Calculated properties

niningerite (MgS); DFT-PBEsol; density: 2.690 g/cm3; nearest-neighbor distance averaged over all atoms: 2.591 Å; unit-cell parameter a: 5.182 Å; average nearest-neighbor distance at the 6-coordinate Mg site: 2.591 Å [observed: density = 2.66 g/cm³ (calculated from X-ray cell), a = 5.2 Å (cubic, 298 K)]
Y6InBiC2 (Fm-3m, no. 225); DFT (r2SCAN); density: 6.184 g/cm3; nearest-neighbor distance averaged over all atoms: 2.658 Å; unit-cell parameter a: 9.818 Å; average bond length from C to its 6 closest atoms: 2.455 Å
Cs2Li2MgZnS4 (C222, no. 21); hybrid DFT (HSE06); density: 3.416 g/cm3; nearest-neighbor distance averaged over all atoms: 2.666 Å; unit-cell parameter a: 5.839 Å; b: 14.19 Å; lattice parameter c: 5.840 Å; average bond length from Mg to its 4 closest atoms: 2.466 Å
HfScB4 (P6/mmm); DFT (r2SCAN); density: 7.408 g/cm3; nearest-neighbor distance averaged over all atoms: 2.048 Å; unit-cell parameter a: 3.137 Å; lattice parameter c: 7.016 Å; average nearest-neighbor distance at the 12-coordinate Sc site: 2.531 Å
Mn2FeSi (P4/mmm, no. 123); DFT-PBEsol; density: 7.571 g/cm3; nearest-neighbor distance averaged over all atoms: 2.399 Å; unit-cell parameter a: 3.901 Å; lattice parameter c: 2.793 Å; average nearest-neighbor distance at the 14-coordinate Si site: 2.558 Å
Ag2CuSn (P4/mmm); DFT (r2SCAN); density: 9.548 g/cm3; nearest-neighbor distance averaged over all atoms: 2.849 Å; unit-cell parameter a: 4.029 Å; lattice parameter c: 4.263 Å; average nearest-neighbor distance at the 12-coordinate Ag site: 2.905 Å
GeTe (I4/m); r2SCAN+rVV10; density: 4.850 g/cm3; nearest-neighbor distance averaged over all atoms: 2.724 Å; unit-cell parameter a: 11.82 Å; lattice parameter c: 3.927 Å; average nearest-neighbor distance at the 3-coordinate Te site: 2.765 Å [observed: GeTe (rhombohedral, low-temperature, R3m): density = 6.2 g/cm³ (experimental density)]
MgCd3S2Te2 (P3m1, no. 156); DFT (r2SCAN); density: 4.774 g/cm3; nearest-neighbor distance averaged over all atoms: 2.590 Å; unit-cell parameter a: 4.377 Å; lattice parameter c: 14.27 Å; average nearest-neighbor distance at the 4-coordinate Mg site: 2.666 Å
Sr3CaCl8 (I4/mmm, no. 139); hybrid DFT (HSE06); density: 2.917 g/cm3; nearest-neighbor distance averaged over all atoms: 2.969 Å; unit-cell parameter a: 6.938 Å; lattice parameter c: 13.87 Å; average nearest-neighbor distance at the 10-coordinate Cl site: 3.283 Å
WV2S5Te (Cm); r2SCAN+D3(BJ); density: 5.585 g/cm3; nearest-neighbor distance averaged over all atoms: 2.388 Å; unit-cell parameter a: 12.79 Å; b: 3.192 Å; lattice parameter c: 9.892 Å; cell angle beta (conventional cell): 122.4 degrees
In2Ga3As3Bi2 (R3m, no. 160); DFT (r2SCAN); density: 6.261 g/cm3; nearest-neighbor distance averaged over all atoms: 2.581 Å; unit-cell parameter a: 4.305 Å; lattice parameter c: 53.60 Å; average nearest-neighbor distance at the 4-coordinate Bi site: 2.770 Å
W2CuRuIr2Rh2 (C222, no. 21); DFT (r2SCAN); density: 16.61 g/cm3; nearest-neighbor distance averaged over all atoms: 2.691 Å; unit-cell parameter a: 5.471 Å; b: 7.554 Å; lattice parameter c: 5.430 Å; average bond length from Cu to its 12 closest atoms: 2.708 Å